compound, case, method, remark, result
"dissociative electron ionisation of an isolated GeF(OH)2 molecule into GeF(OH)⁺, neutral OH and 2 outgoing electrons", -, PBE0-D3(BJ)//ωB97X-D3(BJ), not checked against measurements, thermochemical threshold energy at 0 K 12.45 eV
α-cristobalite SiO2(101) slab with single (Q3) silanols at a coverage of 4.9 nm⁻², "Cl atom (in Cl4H2NSi2; bonded to Si; Cl-Si 2.03 Å; one of 3 alike) of the adsorbed product of the step O-Si(SiCl3)Cl2* + NH3 → O-Si(SiCl3)Cl(NH2)* + HCl (earlier: Si2Cl6 binds at O-H and loses Cl as HCl; SiCl3 = trichlorosilyl), adsorbate coverage of 0.61 per nm²", PBEsol ΔSCF on r²SCAN+rVV10 geometries, "its lab check passed, but had no case like this; the product may have lower forms", "core-level Cl 2p3/2 binding energy (from the vacuum level of the adsorbate-free surface, calibrated to one measured line) 206.07 eV"